First-principles data

Fe on Si's site in Si2N2O (Cmc21) (net spin 5 μB at charge -1 and 4 μB at charge -2) was studied in r²SCAN (remark: such values missed their lab check), where its emission linewidth at 0 K for hole capture by the -2 charge state equals 0.54 eV.